First-principles data

Formula & Space group & Case & measured & Functional & Remark & Result \\
\hline
Ru2P & Fm-3m & - & - & vdW-DF & doubtful: it includes the strain energy of another functional's geometry & ΔH$_f$ -0.14 eV per atom \\
Sn$_3$HfSe$_8$ & P2/m, #10 & Te-for-Se substitution (site 3 of 4), 1 of 16 replaced & - & PET-MAD-S 1.6 (machine-learned potential) & doubtful: it includes the strain energy of another functional's geometry & substitutional energy 0.57 eV \\
wurtzite GaN(10-10) surface & - & thickness t = 8.4 Å & GaN (P63mc): ionisation energy = 7.5 eV (p-type; sum of electron affinity and band gap) & HSE06@PBE & - & IP 6.51 eV \\
romarchite (SnO) & - & - & - & r2SCAN+rVV10 & - & electronic DOS in a window of about ±0.4 eV centered on the Fermi energy 0.038 states/eV per atom \\
BiSbSeTe$_2$ & R3m, #160 & two-dimensional crystal, layer number N = 1 & - & PBE+D3(BJ) & - & cleaving energy 0.44 J/m2 \\
CdMgTe$_2$(11-20) surface & P3m1, #156 & thickness t = 6.9 Å & - & PBEsol & - & electron affinity χ 3.46 eV \\
Co$_2$CSe(100) surface & Pmn2$_1$, #31 & thickness t = 4.2 Å & - & PW91 & - & calculated bandgap 0.00 eV \\
Ag$_2$Na$_3$Cl$_5$(010) surface & Immm, #71 & thickness t = 5.5 Å & - & PBE0+D3(BJ) & - & calculated bandgap 4.53 eV \\